Calculations on the gas-phase ion-pair formation e⁻ + Nb(NtBu)Br3 → NbBr3⁻ + NtBu⁺ (rearranged) + e⁻ with ωB97M-V//ωB97X-D3(BJ) (remark: not checked against measurements; the double hybrid and the other functionals disagree) yield a thermochemical onset at 0 K of 9.09 eV. Calculations on the gas-phase dissociative electron attachment e⁻ + SnH2(OMe) → SnH2 + OCH3⁻ with r2SCAN-D4//ωB97X-D3(BJ) (remark: not checked against measurements) yield a thermochemical onset at 0 K of 0.81 eV. Calculations on the gas-phase dissociative ionization e⁻ + SiMe2(NEt2) → SiMe(NEt2)⁺ + CH3 + 2 e⁻ with B2GP-PLYP-D3(BJ)//ωB97X-D3(BJ) (remark: not checked against measurements) yield a thermochemical onset at 0 K of 9.30 eV. Calculations on the P⁻ + CF3 channel in DEA to P(CF3) in the gas phase with ωB97M-V//ωB97X-D3(BJ) (remark: not checked against measurements) yield a thermochemical onset at 0 K of 1.94 eV. Calculations on the appearance of F⁺ from gaseous TeHF under electron impact (co-products: TeH + 2 e⁻) with ωB97M-V//ωB97X-D3(BJ) (remark: not checked against measurements) yield a thermochemical onset at 0 K of 20.78 eV. Calculations on the gas-phase dissociative electron attachment e⁻ + HfCpH3 → HfH3 + Cp⁻ with PBE0-D3(BJ)//ωB97X-D3(BJ) (remark: not checked against measurements) yield a thermochemical onset at 0 K of 3.14 eV. With r2SCAN-D4//ωB97X-D3(BJ), we obtain for the gas-phase dissociative ionization e⁻ + In(O)Me → InMe⁺ + O + 2 e⁻ (remark: not checked against measurements) a thermochemical onset at 0 K of 10.87 eV. With r2SCAN-D4//ωB97X-D3(BJ), we obtain for the gas-phase dissociative electron attachment e⁻ + SnCl3(acac) → SnCl3 + acac⁻ (acac: acetylacetonato) (remark: not checked against measurements) a thermochemical onset at 0 K of 0.28 eV. Calculations on the gas-phase dissociative electron attachment e⁻ + RuO2Br → RuO2 + Br⁻ with r2SCAN-D4//ωB97X-D3(BJ) (remark: not checked against measurements) yield a thermochemical onset at 0 K of 0.08 eV. With ωB97M-V//ωB97X-D3(BJ), we obtain for the gas-phase dissociative electron attachment e⁻ + SiH3(SH) → SiH3 + SH⁻ (remark: not checked against measurements) a thermochemical onset at 0 K of 1.50 eV. With CCSD(T)//ωB97X-D3(BJ), we obtain for the gas-phase dissociative electron attachment e⁻ + GaH(NH3) → Ga(NH3) + H⁻ (remark: not checked against measurements) a thermochemical onset at 0 K of 2.13 eV. Calculations on the gas-phase dissociative ionization e⁻ + LaCl3(AsH3) → LaCl2(AsH3) + Cl⁺ + 2 e⁻ with ωB97M-V//ωB97X-D3(BJ) (remark: not checked against measurements) yield a thermochemical onset at 0 K of 18.56 eV. With PBE0-D3(BJ)//ωB97X-D3(BJ), we obtain for the gas-phase dissociative ionization e⁻ + SbCl2(NHMe) → SbCl(NHMe) + Cl⁺ + 2 e⁻ (remark: not checked against measurements) a thermochemical onset at 0 K of 16.46 eV. With B2GP-PLYP-D3(BJ)//ωB97X-D3(BJ), we obtain for the gas-phase ion-pair formation e⁻ + MoF5(SMe) → MoF5⁻ + SMe⁺ + e⁻ (remark: not checked against measurements) a thermochemical onset at 0 K of 7.50 eV. Calculations on the gas-phase dissociative electron attachment e⁻ + GaMe(NH3) → Ga(NH3) + CH3⁻ with CCSD(T)//ωB97X-D3(BJ) (remark: not checked against measurements) yield a thermochemical onset at 0 K of 2.58 eV. Calculations on the gas-phase dissociative electron attachment e⁻ + Ir(MeCp)(chd) → Ir(chd) + MeCp⁻ (chd: 1,3-cyclohexadiene) with B2GP-PLYP-D3(BJ)//ωB97X-D3(BJ) (remark: not checked against measurements) yield a thermochemical onset at 0 K of 4.07 eV.